First-principles data

## MgGeO3 [R32], neutral Ge vacancy, 40-atom cell
DFT-PBEsol results
net spin magnetization integrated over the cell: 4.001 Bohr magnetons
largest local magnetic moment (spin contribution): 0.466 Bohr magnetons

## cadmium chromium selenide spinel, neutral Cd-on-Cr antisite (Cd_Cr), 28-atom cell
DFT (LDA) results
net spin magnetization integrated over the cell: 20 Bohr magnetons
largest local magnetic moment (spin contribution): 3.274 Bohr magnetons

## orthorhombic ordered Sc0.75In0.25N [No. 65], C atom occupying a N lattice site (C_N) (next to 2 In and 4 Sc), 1 in 16
DFT (LDA) results
remark: doubtful: the moment doesn't fit the electron count, so bands are partly filled on this k-mesh
net spin magnetization integrated over the cell: 0.672 Bohr magnetons
largest local magnetic moment (spin contribution): 0.182 Bohr magnetons

## antifluorite lithium oxide, Zn atom occupying a Li lattice site (Zn_Li), 1 in 16
DFT-PBEsol results
remark: doubtful: the moment doesn't fit the electron count, so bands are partly filled on this k-mesh
net spin magnetization integrated over the cell: 0.531 Bohr magnetons
largest local magnetic moment (spin contribution): 0.096 Bohr magnetons

## HfSi5N8 [I-4], neutral N interstitial, 28-atom cell
DFT-r2SCAN results
net spin magnetization integrated over the cell: 1 Bohr magnetons
largest local magnetic moment (spin contribution): 0.293 Bohr magnetons

## Sn4S7Te [R3m], Bi substituting for Sn (next to 6 S), 1 in 8
DFT-PBEsol results
remark: doubtful: the moment doesn't fit the electron count, so bands are partly filled on this k-mesh
net spin magnetization integrated over the cell: 0.511 Bohr magnetons
largest local magnetic moment (spin contribution): 0.088 Bohr magnetons

## B2 ScRh [No. 221], neutral Rh-on-Sc antisite (Rh_Sc), 32-atom cell
DFT-PBEsol results
remark: doubtful: the moment doesn't fit the electron count, so bands are partly filled on this k-mesh
net spin magnetization integrated over the cell: 1.567 Bohr magnetons
largest local magnetic moment (spin contribution): 0.336 Bohr magnetons

## LiBeAs [P4/nmm], Se substituting for As, 1 in 8
DFT-PBEsol results
remark: doubtful
net spin magnetization integrated over the cell: 0.001 Bohr magnetons
largest local magnetic moment (spin contribution): 0.000 Bohr magnetons

## trigonal ordered In0.75Ga0.25Se0.75S0.25 [No. 156], Hg atom occupying a Ga lattice site (Hg_Ga), 1 in 4
PBE+D3 results
remark: doubtful
net spin magnetization integrated over the cell: 0.154 Bohr magnetons
largest local magnetic moment (spin contribution): 0.007 Bohr magnetons

## β-indium monoselenide [No. 194], Pb atom occupying an In lattice site (Pb_In), 6.25% Pb
PBE+D3(BJ) results
remark: doubtful: the moment doesn't fit the electron count, so bands are partly filled on this k-mesh
net spin magnetization integrated over the cell: 0.751 Bohr magnetons
largest local magnetic moment (spin contribution): 0.073 Bohr magnetons

## monoclinic ordered In0.4Ga0.6P0.2As0.8 [No. 8], neutral As-on-In antisite (As_In) (next to 1 As and 3 P), 30-atom cell
DFT-PBE results
remark: doubtful
net spin magnetization integrated over the cell: 0.041 Bohr magnetons

## monoclinic TaNbO5 [No. 6], neutral interstitial Nb (Nb_i), under +1% of biaxial strain in the (001) plane (on the ordered crystal's own axes), 28-atom cell
DFT-PBEsol results
remark: doubtful
net spin magnetization integrated over the cell: 0.265 Bohr magnetons
largest local magnetic moment (spin contribution): 0.070 Bohr magnetons

## cubic Ba2ZrPbO6 [No. 225], La atom occupying a Ba lattice site (La_Ba), 1 in 8
DFT-PBE results
remark: doubtful: the moment doesn't fit the electron count, so bands are partly filled on this k-mesh
net spin magnetization integrated over the cell: 0.630 Bohr magnetons
largest local magnetic moment (spin contribution): 0.026 Bohr magnetons

## Hf3ZrO8 [P-42m], In substituting for Zr, 1 in 4
DFT-r2SCAN results
net spin magnetization integrated over the cell: 0.999 Bohr magnetons
largest local magnetic moment (spin contribution): 0.038 Bohr magnetons

## rhombohedral Sr2LaRuO6 [No. 148], neutral La-on-Sr antisite (La_Sr), 30-atom cell
DFT-PBE results
remark: not the ground state
net spin magnetization integrated over the cell: 8 Bohr magnetons
largest local magnetic moment (spin contribution): 1.781 Bohr magnetons

## tetragonal YSc2InN4 [No. 119], neutral N-site vacancy (V_N) (next to 1 In, 3 Sc and 2 Y), 32-atom cell
DFT-PBE results
remark: doubtful
net spin magnetization integrated over the cell: 0.195 Bohr magnetons
largest local magnetic moment (spin contribution): 0.021 Bohr magnetons

## NaTiSi2O6 pyroxene [No. 15], neutral Ti-site vacancy (V_Ti), 40-atom cell
DFT-PBE results
net spin magnetization integrated over the cell: 0.001 Bohr magnetons
largest local magnetic moment (spin contribution): 0.000 Bohr magnetons

## ReO3-type tungsten trioxide, neutral Cu in an interstitial position (Cu_i), 32-atom cell
DFT-PBEsol results
remark: doubtful
net spin magnetization integrated over the cell: 0.002 Bohr magnetons
largest local magnetic moment (spin contribution): 0.000 Bohr magnetons

## InGaS3 [R3c], Sn substituting for In, 1 in 6
DFT-PBE results
remark: doubtful: the moment doesn't fit the electron count, so bands are partly filled on this k-mesh
net spin magnetization integrated over the cell: 0.704 Bohr magnetons
largest local magnetic moment (spin contribution): 0.083 Bohr magnetons

## 15R-silicon carbide [No. 160], In atom occupying a Si lattice site (In_Si) (site 3 of 5), 1 in 20
DFT-PBEsol results
remark: doubtful: the moment doesn't fit the electron count, so bands are partly filled on this k-mesh
net spin magnetization integrated over the cell: 0.598 Bohr magnetons
largest local magnetic moment (spin contribution): 0.059 Bohr magnetons

## orthorhombic ordered Ge1.5Si1.5N4 [No. 44], Ga atom occupying a Ge lattice site (Ga_Ge) (6-fold site), 1 in 6
DFT-PBE results
remark: doubtful
net spin magnetization integrated over the cell: 0.124 Bohr magnetons
largest local magnetic moment (spin contribution): 0.018 Bohr magnetons

## LiOH (lithium hydroxide), neutral Li-site vacancy (V_Li) in a sheet, 24-atom cell
WC results
net spin magnetization integrated over the cell: 1 Bohr magnetons
largest local magnetic moment (spin contribution): 0.215 Bohr magnetons

## monoclinic ordered Al0.5Ga0.5B2N3 [No. 6], neutral B-site vacancy (V_B) (site 3 of 4), 24-atom cell
DFT-r2SCAN results
net spin magnetization integrated over the cell: 1 Bohr magnetons
largest local magnetic moment (spin contribution): 0.514 Bohr magnetons

## trigonal ordered AlSe0.75S0.25 [No. 156], neutral Al-site vacancy (V_Al) (site 3 of 4), 32-atom cell
r2SCAN+rVV10 results
remark: doubtful: the moment doesn't fit the electron count, so bands are partly filled on this k-mesh
net spin magnetization integrated over the cell: 0.556 Bohr magnetons
largest local magnetic moment (spin contribution): 0.036 Bohr magnetons